First-principles data

According to PBEsol on r2SCAN+rVV10 geometries, perovskite CaZrO3 ((001) film at -1% biaxial strain, space group P21/m, pseudocubic axes a ≤ b) (remark: not checked against measurements) has an avg. Ca Born effective charge (BEC, aa component) of 2.44 e, an average Ca Born charge Z* parallel to b of 2.34 e, an average Born effective charge of Ca along the c axis of 2.46 e, an avg. Zr Born effective charge (BEC, aa component) of 5.88 e, an average Zr Born charge Z* parallel to b of 5.75 e and an average Born effective charge of Zr along the c axis of 5.80 e.
At the HSE06 level, an O dangling bond (backed by one Si) near the interface of SiO2 on Si(001) under 1.5% biaxial tension (5.4 Å into the amorphous SiO2 from interface 1) (remark: one site in one model; one charge is only metastable; this method missed its lab check) shows an ε(0/-1) − E_VBM, Si of -0.18 eV, a separation of the Si conduction-band bottom from the 0/-1 charge-state transition level, E_CBM − ε of 1.06 eV, a (0/-1) charge transition level above the VBM of amorphous SiO₂ of 3.69 eV and an EC − Et (0/-1, a-SiO₂) of 3.78 eV.
According to ωB97M-V//ωB97X-D3(BJ), the gas-phase formation of SiHCl₂CH₂CH₃ and AlH(C₂H₅)₂ from SiH₂Cl₂ and Al(C₂H₅)₃ via ligand exchange (remark: not checked against measurements) has an enthalpy barrier at 298 K with respect to the free reactants on the singlet potential energy surface of 54.6 kJ/mol.
At the LAK on r2SCAN geometries level, an In atom (bonded to 5 O; to 6 O without the defect; 2.54 Å from the defect) at an O vacancy (charge +2; the missing O was bonded to 4 In; nearest metals In at 2.3 Å, In at 2.5 Å, In at 2.5 Å, In at 2.6 Å and In at 3.1 Å) in In₂O₃ with an amorphous structure (remark: such values missed their lab check, which had only other elements; a learned potential made the glass) shows a C_Q (e²qQ/h) of ¹¹⁵In of 207 MHz.
According to PBEsol on HSE06 geometries, the Cu_Hf defect in ZrHfO₄ (Pc, monoclinic) (polar orthorhombic phase, Hf and Zr in alternate (001) planes, charge +2, spin 3/2, about C1 symmetry, nucleus: Zr with 7 O at 2.02 to 2.27 Å, 4.8 Å from the atom with the most spin) (remark: hardly checked against measurements for such a metal; a lower, rearranged state exists; the isotropic part is numerically unsure by about 3 MHz; the isotropic part lacks core polarization) has a ⁹¹Zr Fermi contact term A_iso of 3.66 MHz.
According to PBEsol (partly with r2SCAN force constants) + T-matrix and Boltzmann transport, the Mo_B defect in zinc-blende BP (F-43m, cubic) (charge +1, 2 unpaired electrons, no free-carrier scattering, 1e20 defects/cm³) (remark: the same calculation in r2SCAN missed its lab check on dopants that give free carriers; leaves out scattering by the defect's spin or reorientation; from a small supercell, whose images affect the defect strongly) has a lattice thermal conductivity at room temperature with a boundary scattering length of 20 nm of 24.5 W m⁻¹ K⁻¹, a lattice thermal conductivity at room temperature with a boundary scattering length of 100 nm of 50.5 W m⁻¹ K⁻¹ and a lattice thermal conductivity at room temperature with a boundary scattering length of 1000 nm of 77.4 W m⁻¹ K⁻¹.
At the LAK + Boltzmann transport with a constant mean free path level, Sc5Rh2In4 (Pbam) (r2SCAN structure, axes c < a < b) (remark: the same calculation in r2SCAN missed its lab check; so anisotropic that a polycrystal's value can lie far from the mean) shows a Hall carrier density at 295 K from the absolute value of the average Hall coefficient of 3.77 ×10²² cm⁻³ and a ratio of Hall mobility to mean free path (in nm) at 295 K of 0.734 cm² V⁻¹ s⁻¹.
At the PBEsol with a finer k-mesh on r2SCAN+rVV10 geometries level, a short-circuited Ta(110)/HfO₂(001)/Ta(110) capacitor with a polar Pca2_1 film (8 cation planes thick, bcc Ta strained to fit the film, abrupt single-domain model, polarization counted from cubic fluorite) (remark: the same calculation in r2SCAN+rVV10 missed its lab check; includes any change in the interface's bonding) shows a change in electron barrier height on polarisation reversal (pointing away from the electrode minus towards it) of -0.42 eV.
At the HISS level, V_O near the a-SiO₂/a-InGaZnO₄ interface, model 2 (4.4 Å into the amorphous SiO2 from interface 1, at a site bonded to 2 Si) (remark: one site in one model; a metastable level in HSE06; the same calculation in HSE06 missed its lab check) shows a (+1/0) charge transition level above the VBM of amorphous InGaZnO₄ of 1.98 eV.
At the r2SCAN level, HfO₂ (P2₁/c, monoclinic) (baddeleyite structure, axes a < b < c, β = 100°, in compression along [001], other stresses relaxed) (remark: past the first instability in r2SCAN) shows an interatomic distance of the most elongated Hf-O neighbor pair at 20% strain in compression of 2.161 angstrom, an interatomic distance of the most elongated Hf-O neighbor pair at 22% strain in compression of 2.180 angstrom, an interatomic distance of the most elongated Hf-O neighbor pair at 24% strain in compression of 2.201 angstrom, an interatomic distance of the most elongated Hf-O neighbor pair at 25% strain in compression of 2.217 angstrom and an interatomic distance of the most elongated Hf-O neighbor pair at 25.5% strain in compression of 2.226 angstrom.
At the r2SCAN-D4//ωB97X-D3(BJ) level, the gas-phase electron-impact dissociative ionization C₂H₅ + e⁻ → H⁺ + CH₃CH + 2e⁻ (parent molecule: ethyl radical) (remark: not checked against measurements; a ground state's spin is unsure) shows a thermodynamic threshold energy at 0 K of 18.05 eV.
According to r2SCAN+rVV10, O on an outer site of N in free-standing monolayer WSi2N4 (remark: such values missed their lab check) has a (+1/-1) thermodynamic transition level above the valence band edge of 1.70 eV, a (+1/-1) thermodynamic transition level below the conduction band edge of 0.54 eV and an ε(+1/-1) vs. vacuum of -3.52 eV.
According to ωB97M-V//r2SCAN+rVV10, SiMe3(OH) adsorbed on β-Si3N4(0001) with 6.0 NH2 and 6.0 NH per nm² (coverage 0.67 per nm², intact) (remark: not checked against measurements) has an adsorption energy (negative if bound) of -0.65 eV.
At the ωB97X-D3(BJ) level, gaseous HfCl(NH2) (name: amidochlorohafnium) shows a net Hirshfeld charge on the Hf atom of 0.40 e, a net Hirshfeld charge on the Cl atom of -0.24 e and a net Hirshfeld charge on the amido (NH2) group of -0.16 e.
According to r2SCAN+rVV10, a Cl atom (bonded to Ga) of intact adsorbed GaCl3 on clean NiAl(110) slab (coverage 1.08 per nm²) (remark: at best metastable, as a reacted form is lower) has a length of the Cl–Ga bond of 2.14 angstrom and a height z (z = 0 at the top heavy atom of the adsorbate-free surface) of 3.7 angstrom.
According to ωB97M-V//ωB97X-D3(BJ), the gas-phase electron-impact dissociative ionization SiHClBrI + e⁻ → Br⁺ + SiHClI + 2e⁻ (remark: not checked against measurements) has a thermodynamic threshold energy at 0 K of 15.55 eV.